{"compound": "double perovskite Sr2AlTaO6", "space_group": "Fm-3m, cubic", "system": "(311) face, outermost layer a half-occupied layer of Ta, subsurface SrO3", "method": "r2SCAN", "perpendicular relaxation of the outermost tantalum atoms away from the slab's central plane [angstrom]": -0.18}